Simulation summary

| crystal | space group | case | functional | remark | result | measured |
|---|---|---|---|---|---|---|
| Co3Ni | Pm-3m | (111) surface, 4.0 Å film | DFT-PBEsol | - | electronic density of states near the Fermi level (within about 0.2 eV) 1.166 states/eV per atom; spin polarisation near the Fermi level -70.11 %; maximum atom-resolved spin moment 1.745 μB | - |
| hexagonal HfN (101̄0) surface | P6₃/mmc, hexagonal | 10.8 Å slab | DFT-r2SCAN | - | electron work function 3.95 eV | HfN (Fm-3m): work function = 3.7 eV |
| rhombohedral Li₂SeI₆ | R3̄, rhombohedral | - | HISS+SOC | - | theoretical band gap 2.40 eV | - |
| rhombohedral ordered CdS₀.₅Se₀.₅ | R3m, rhombohedral | - | DFT-r2SCAN | - | length of lattice vector a 4.248 Å; c-axis length 20.84 Å; ρ_calc 5.137 g/cc; average nearest-neighbor distance ⟨d_NN⟩ 2.575 Å; mean nearest-neighbour (NN) distance of cadmium for a coordination number of 4 2.604 Å | - |
| tetragonal RhCo₂Ni₂Al₅ (101) surface | P4/mmm, tetragonal | 5.6 Å slab | DFT-PBEsol | - | average nearest-neighbor distance ⟨d_NN⟩ 2.400 Å; slab thickness between the outermost nuclei 5.284 Å; min. internuclear distance 2.358 Å | - |
| Zr2TiNi9 | P4/mmm | - | DFT-r2SCAN | doubtful: the average over energy may be far from the value at the Fermi level itself, and can even change the other way | electronic density of states near the Fermi level (within about 0.4 eV) 0.764 states/eV per atom | - |
| Sc4AuGa3 | P4/mmm | - | DFT-PBEsol | - | bulk modulus 92 GPa | - |
| orthorhombic IrPd | Fddd, orthorhombic | - | DFT-PBEsol | - | bulk modulus 298 GPa | - |
| tetragonal ZrNbN | P4/nmm, tetragonal | - | DFT-r2SCAN | - | electronic density of states near the Fermi level (within about 0.2 eV) 0.465 states/eV per atom | - |
| trigonal Ta₂WN₃ | P3, trigonal | point defect V(Ta) (q = 0) (6-fold site), 36 atoms/cell | DFT-HSE06 | - | electronic density of states near the Fermi level (within about 0.4 eV) 0.150 states/eV per atom | - |
| rhombohedral In₃GaAsSb₃ | R3m, rhombohedral | - | SevenNet-l3i5 (machine-learned potential) | - | bulk modulus 37 GPa | - |
| tetragonal Mg₂Pt₉Sn | P4/mmm, tetragonal | point defect V(Pt) (q = 0) (site 1 of 4), 24 atoms/cell | DFT-r2SCAN | - | mean outward relaxation of the nearest neighbours around the defect -0.030 Å; max. displacement of host atoms 0.050 Å | - |